Calculated properties

Calculations on ordered Ba$_{0.5}$Sr$_{0.5}$CuSeF in P4mm, tetragonal with r²SCAN yield a static dielectric constant of 12.7.
Calculations on double perovskite Sr$_2$CoUO$_6$ with r²SCAN+U and HSE06 yield a static dielectric constant of 14.1.
Calculations on CrSbSe3 in Pnma with r²SCAN+rVV10 and PBEsol+U yield a static dielectric constant of 34.3.
Calculations on Ca$_3$MnN$_3$ in P6$_3$/m, hexagonal with r²SCAN+U and HSE06 yield a static dielectric constant of 15.2.